Computed values

r2SCAN predicts that a defect pair of Ge at a substitutional site and B at a substitutional site in diamond cubic Si (charge state -1) (remark: such values missed their lab check; one k-point can split like atoms by about 0.3 eV; the frozen core may make Si's shifts 10 to 20% too large) has an initial-state Si 2p binding-energy shift from the perfect crystal (mean over 3 atoms 2.6 Å from the defect's centre) of -0.35 eV, an initial-state Si 2p binding-energy shift from the perfect crystal (mean over 3 atoms 3.0 Å from the defect's centre) of -0.29 eV, an initial-state Si 2p binding-energy shift from the perfect crystal (mean over 5 atoms 3.9 Å from the defect's centre) of -0.31 eV and an initial-state Si 2p binding-energy shift from the perfect crystal (mean over 3 atoms 4.6 Å from the defect's centre) of -0.32 eV.
r2SCAN gives a C atom occupying a Si lattice site in quartz (SiO2) [P3221] (charge state 0) (remark: such values missed their lab check; the frozen core may make Si's shifts 10 to 20% too large) an initial-state Si 2p binding-energy shift from the perfect crystal (one atom 2.8 Å from the defect's centre) of 0.31 eV and an initial-state Si 2p binding-energy shift from the perfect crystal (mean over 3 atoms 2.9 Å from the defect's centre) of 0.29 eV.
r2SCAN predicts that a defect pair of O at an interstitial site and an Al atom occupying a Si lattice site in 4H-SiC (4H polytype, -1 charge state, Si site with 4 C neighbors at 1.88–1.89 Å) (remark: such values missed their lab check; the frozen core may make Si's shifts 10 to 20% too large) has an initial-state Si 2p binding-energy shift from the perfect crystal (one atom 2.2 Å from the defect's centre) of -0.51 eV, an initial-state Si 2p binding-energy shift from the perfect crystal (mean over 2 atoms 2.5 Å from the defect's centre) of -0.68 eV, an initial-state Si 2p binding-energy shift from the perfect crystal (mean over 2 atoms 3.1 Å from the defect's centre) of -0.69 eV, an initial-state Si 2p binding-energy shift from the perfect crystal (mean over 2 atoms 3.3 Å from the defect's centre) of -0.47 eV and an initial-state Si 2p binding-energy shift from the perfect crystal (one atom 3.9 Å from the defect's centre) of -0.40 eV.
r2SCAN gives a Sb atom occupying a N lattice site in beta-Si3N4 (net charge 0, at the N lattice position having 3 Si atoms 1.73 to 1.74 Å away) (remark: such values missed their lab check; the frozen core may make Si's shifts 10 to 20% too large) an initial-state Si 2p binding-energy shift from the perfect crystal (mean over 2 atoms 2.1 Å from the defect's centre) of -0.45 eV, an initial-state Si 2p binding-energy shift from the perfect crystal (one atom 2.2 Å from the defect's centre) of -0.14 eV, an initial-state Si 2p binding-energy shift from the perfect crystal (one atom 3.1 Å from the defect's centre) of 0.20 eV, an initial-state Si 2p binding-energy shift from the perfect crystal (one atom 3.7 Å from the defect's centre) of 0.17 eV and an initial-state Si 2p binding-energy shift from the perfect crystal (one atom 4.3 Å from the defect's centre) of -0.20 eV.